Simulation summary

DFT (PBEsol) predicts that HfZr₂TiO₈ (space group Pm, no. 6) (-2.25% (100) biaxial strain) has a theoretical band-gap energy of 3.14 eV.